DFT results

DFT (r2SCAN) predicts that interstitial Na at the Lomer edge dislocation in Si [Fd-3m] (Burgers vector 1/2⟨110⟩, line along ⟨110⟩, glide plane (001), core structure: 5/7 ring, one defect per 15.4 Å of line) (remark: this method missed its lab check; the crystal between the cell's cores is strongly sheared) has a segregation energy to the dislocation for charge state +1, sign chosen so that positive means attraction of 1.67 eV.
HSE06 on r²SCAN geometries gives interstitial C at the C core of the Frank partial of vacancy type in SiC [P63mc] (4H polytype, Burgers vector 1/4[0001], line along ⟨11-20⟩, fault plane (0001), lowest core structure found, one defect per 12.3 Å of line) (remark: the same calculation in r2SCAN missed its lab check in Si; the core shifts or is rebuilt, so it depends on the defects' spacing; may include the metastable core's own relaxation) a segregation energy to the dislocation for charge state 0, sign chosen so that positive means attraction of 5.03 eV, a segregation energy to the dislocation for charge state +2, sign chosen so that positive means attraction of 4.66 eV and a segregation energy to the dislocation for charge state +1, sign chosen so that positive means attraction of 4.75 eV.